GGA-PBEsol predicts that the (001) face of TaTi<sub>4</sub>C<sub>5</sub> (tantalum titanium carbide) [I4/m] (8.7 Å film) has a N(E) within ~0.2 eV of E<sub>F</sub> of 0.249 states/eV per atom.

r²SCAN+D3(BJ) predicts that a Ba<sub>i</sub><sup>0</sup> center in Ba<sub>4</sub>PtO<sub>6</sub> (barium platinum oxide) [R-3c] (44-atom cell, from the pure elements) has a defect formation energy of 2.65 eV.

r²SCAN gives the (010) face of MgCd<sub>2</sub>Zn<sub>2</sub>S<sub>5</sub> (magnesium cadmium zinc sulfide) [Cm] (7.9 Å film) a computed minimum direct energy gap of 2.732 eV.

HSE06 gives a Sb<sub>Mg</sub> center (12-fold site) in magnesium heptaboride [C2/m] (1 in 8) a substitutional energy of 7.40 eV.

PET-OMAD-S (machine-learned potential) gives V substituting for Sb in Cu3SbSe4 [I-42m] (1 in 4) a substitutional energy of -0.98 eV.

HSE12s gives Cl substituting for Te in ScPd5Te [P4/mmm] (1 in 4) a N(E) within ~0.4 eV of E<sub>F</sub> of 0.281 states/eV per atom.

r²SCAN predicts that the (010) surface of PdTeSe [P21/m] (9.8 Å film) has a N(E) within ~0.2 eV of E<sub>F</sub> of 0.335 states/eV per atom.

PET-OMat-S (machine-learned potential) gives a Va<sub>Te</sub><sup>0</sup> center in SnGeSeTe [Pm] (32-atom cell, from the pure elements) a defect formation energy of 1.66 eV.

HSE06 predicts that the (110) face of Sc-Ti-Zn compound Sc<sub>2</sub>TiZn<sub>3</sub> [P4/mmm] (4.6 Å film) (remark: doubtful: it includes the strain energy of another functional's geometry) has a surface energy per unit area of 1.55 J m⁻².

r²SCAN+D3(BJ) gives the Ti<sub>3</sub>VCN<sub>3</sub> (11-20) surface [R3m] (4.4 Å film) an electron work function of 3.48 eV.

LDA gives a neutral H interstitial in WMo2Se2Te4 [P-6m2] (36-atom cell) (remark: doubtful) a total spin moment m<sub>s</sub> of the cell of 0.001 μB and a largest single-site spin moment (m<sub>max</sub>) of 0.000 μB.

r²SCAN predicts that the (010) face of CsLiCdO<sub>2</sub> (cesium lithium cadmium oxide) [P-1] (22.5 Å film) has an IP of 3.77 eV.

r²SCAN+rVV10 predicts that Mo<sub>2</sub>TiSe<sub>3</sub>Te<sub>3</sub> [Cm] has a cell parameter a of 14.44 Å, a unit-cell parameter b of 3.482 Å, a c-axis length of 9.123 Å, a density ρ of 6.649 g/cm3, an avg. NN distance r<sub>NN</sub> of 2.565 Å and a lattice parameter β (conventional cell) of 110.6 deg.

r²SCAN gives a Va<sub>Y</sub><sup>0</sup> center (next to 4 Ge and 3 Pd) in Y<sub>4</sub>Pd<sub>3</sub>Ge (yttrium palladium germanide) [Pmm2] (32-atom cell) a mean outward NN displacement Δr around the defect of 0.010 Å and a displacement d<sub>max</sub> of the most displaced host atom of 0.174 Å.

BEEF-vdW gives the (110) surface of TiTa2NbC4 [P4mm] (4.4 Å film) a N(E) within ~0.2 eV of E<sub>F</sub> of 0.401 states/eV per atom.

LDA predicts that NiZnAs (nickel zinc arsenide) [P4/nmm] has a c<sub>33</sub> of 263.7 GPa, a c<sub>44</sub> of 47.64 GPa, a Poisson's ratio (Voigt–Reuss–Hill average) of 0.334, a polycrystalline P-wave velocity of 4.969 km s⁻¹, a transverse sound velocity v<sub>t</sub> of the polycrystalline aggregate of 2.480 km s⁻¹ and a Debye temperature Θ<sub>D</sub> from the average sound velocity of 345.9 K.

r²SCAN gives the (10-11) face of Nb-Rh compound Nb<sub>7</sub>Rh<sub>6</sub> [R-3m] (8.9 Å film) an avg. NN distance r<sub>NN</sub> of 2.619 Å, a separation of the film's two opposite outermost atomic planes of 8.133 Å and a shortest interatomic distance of 2.549 Å.

SevenNet-l3i5 (machine-learned potential) gives a neutral In vacancy (site 2 of 2) in Sc4In2AlN7 [Cm] (42-atom cell, from the pure elements) a defect formation energy of 2.22 eV.

r²SCAN gives a Si<sub>Ga</sub> center (site 1 of 2) in In<sub>2</sub>GaAs<sub>3</sub> (indium gallium arsenide) [R3] (1 in 4) a cell parameter a of 7.317 Å, a c-axis length of 20.64 Å, an average distance from the impurity site to the 4 nearest atoms of 2.423 Å and a ΔV/V (per-atom volumes) of 0.375 %.

GGA-PBEsol predicts that the (10-10) face of HfNiGe (hafnium nickel germanide) [P6<sub>3</sub>mc] (10.5 Å film) has a surface energy per unit area of 2.44 J m⁻².

PET-OMAD-S (machine-learned potential) gives Sc2PBi [R3m] a wavenumber of the lowest-lying optical phonon at the Brillouin zone centre (negative if imaginary) of 87.93 cm-1.

PBEsol+U predicts that americium oxychloride [P4/nmm] has a magnetization M of 2.00 μB/atom.

r²SCAN gives the Ru-Cu-Al compound Ru<sub>2</sub>CuAl<sub>3</sub> [Pmma] a formation enthalpy of -0.62 eV per atom.

SevenNet-l3i5 (machine-learned potential) gives Ir substituting for Co in LaCo [P63/mmc] (1 in 16) a substitutional energy of -1.26 eV.